DFT results

1. disilicon dinitride oxide, primary O recoil, sinoite lattice with c < b < a, 2-fold Si-coordinated site, cell size 200 atoms, temperature 0 K, [-0.15 1 0.99] knock-on, 64° off the vector to a bonded neighbour, O atom 3.3 Å ahead with a lateral offset of 0.7 Å: r²SCAN molecular dynamics (remark: this method missed its lab check in oxides) TDE for any surviving defect 15.0 eV, displacement threshold energy Ed for creating a Frenkel pair of any atom 15.0 eV
2. AlOs (Pm-3m, #221), vacancy-assisted Ni migration, substitutional on the Os site, paired with V_Os: RPBE on r²SCAN geometries (remark: not checked against measurements) solute–vacancy binding energy (positive = attractive) 0.16 eV
3. 4H-silicon carbide, Ni replacing Si, 4H, Si(h) site, charge state -2, 2 unpaired electrons, free-carrier scattering neglected, directionally averaged: HSE06 (partly with r²SCAN force constants) + T-matrix and Boltzmann transport (remark: the same calculation in r2SCAN missed its lab check on dopants that give free carriers; the defect's scattering is probably a little low; leaves out scattering by the defect's spin or reorientation; from a small supercell, whose images affect the defect strongly) defect concentration nd that lowers κL by 10% at 300 K 1.7e+18 per cm³, defect concentration nd that lowers κL by 50% at 300 K 4.4e+19 per cm³
4. beta-silicon nitride, defect pair of a N vacancy and O replacing N, N sites with 3 Si ligands, mean bond length 1.73 Å, and 3 Si ligands, mean bond length 1.74 Å, net spin moment 0 μB when the charge is +2 and 1 μB when it is +1, metastable geometry at charge +2: r²SCAN (remark: one charge is never the lowest (negative U); the pair isn't bound at some charges) mass-weighted lattice relaxation ΔQ between the +2 and +1 charge states 3.24 amu^½ Å, peak atomic displacement for the +2/+1 charge-state pair 0.45 Å